Simulation summary

- Zr3Te2S in R32, neutral vacancy on the Te sublattice, 24 atoms per supercell: GGA-PBE average outward movement of the atoms coordinating the defect site -0.073 Å, max. displacement of host atoms 0.102 Å
- ScNbB2 in Pmn21, C substitutional on B (site 1 of 2), sublattice concentration 1/16: GGA-PBE mean density of states in a window of roughly ±0.4 eV centred on EF 0.538 states/eV per atom
- PdSeS in Pca21, neutral Pd self-interstitial, 24-atom cell, μi = μi(pure element): PW91 (remark: doubtful: it includes the strain energy of another functional's geometry) E_form 1.12 eV
- LaGaO3 in Imma: GGA-PBEsol calculated max. energy gap near EF 3.475 eV, calculated energy gap between occupied and unoccupied states 3.475 eV; vs observed: LaGaO3 (orthorhombic perovskite, Pnma): band gap 4.4 eV
- indium (In) in P63/mmc, (10-10) face, film thickness 11.6 Å: GGA-PBE (remark: doubtful: it includes the strain energy of another functional's geometry) surface energy per unit area 0.28 J m⁻²; vs observed: In (I4/mmm): mean surface energy 0.63 J/m² (generally measured just below melting point)
- Pt2Se3Te in P3m1, two-dimensional crystal, 3-layer: LDA mean density of states in a window of roughly ±0.2 eV centred on EF 0.288 states/eV per atom
- HfZr3Sn4S16 in P2/m: r²SCAN mean atomic volume 23.8 Å³/atom
- Ba2ZrTiO6 in Fm-3m, Nb substitutional on Ti, sublattice concentration 1/4: AM05 (remark: doubtful: it includes the strain energy of another functional's geometry) substitutional energy 1.65 eV
- C49 titanium disilicide in Cmcm, (001) face, film thickness 7.2 Å: GGA-PBEsol (remark: doubtful) mean density of states in a window of roughly ±0.2 eV centred on EF 0.460 states/eV per atom
- Al2PSb in R3m, neutral antisite P on the Al sublattice (next to 1 P and 3 Sb), 28-atom cell, μi = μi(pure element): LAK (remark: doubtful: it includes the strain energy of another functional's geometry) E_form 2.14 eV
- 2H-SiC in P63mc, (10-10) surface, 10.7 Å film, hydrogen-capped: GGA-PBE ionisation energy 4.98 eV
- Ti2Cl3Br3 in R3: HSE total magnetic moment per atom 0.25 Bohr magnetons per atom
- heazlewoodite (trinickel disulfide), (10-11) face, film thickness 8.1 Å: r2SCAN+rVV10 mean density of states in a window of roughly ±0.2 eV centred on EF 0.580 states/eV per atom
- TiAl4 in C2/m, (100) face, film thickness 7.2 Å: GGA-PBE electron work function 4.40 eV
- Rb6IBr5 in C2/m: PET-MAD-S 1.6 (machine-learned potential) mean atomic volume 36.9 Å³/atom
- Ag4BrCl3 in P-43m: HSE06+D3(BJ) calculated band-gap energy 2.63 eV
- BAlPSb in Pmm2, neutral vacancy on the Al sublattice, 32-atom cell, μi = μi(pure element): GGA-PBE (remark: doubtful) E_form -1.28 eV
- HgZn4Se3Te2 in R3m, (11-20) face, film thickness 8.3 Å: LDA calculated direct band gap 1.545 eV
- wurtzite ZnTe in P63mc, (11-20) surface, 10.9 Å film: GGA-PBEsol E_vac − E_CBM 3.55 eV; vs observed: ZnTe (F-43m): electron affinity 3.5 eV (approximate value)
- vanadium(III) oxybromide (VOBr) in Pmmn, two-dimensional crystal, 1L nanosheet: r2SCAN+rVV10 (remark: doubtful: it includes the strain energy of another functional's geometry) ΔEf -2.07 eV/atom
- In3Ga2P2As3 in R3m, (11-20) face, film thickness 8.2 Å: HSE E_vac − E_CBM 3.65 eV
- GaAlTeO6 in P-421m, (100) face, film thickness 4.6 Å: GGA-PBE calculated band-gap energy 1.84 eV
- Mg6SiSnGe in Imm2, (100) face, film thickness 4.6 Å: PET-MAD-S 1.6 (machine-learned potential) surface energy per unit area 0.74 J m⁻²
- Hf2ZrSe3Te3 in P3m1, Cl substitutional on Te (site 1 of 3), 16.7% Cl doping: rev-vdW-DF2 mean density of states in a window of roughly ±0.4 eV centred on EF 0.280 states/eV per atom